| crystal | case | functional | ⟨d(O–Ga)⟩ (defect O, 4 neighbors, 64-site cell, 1 k-point) [Å] |
|---|---|---|---|
| AsGa | interstitial oxygen atom, Td configuration in charge state -2 | PBEsol at r²SCAN's lattice | 2.074 |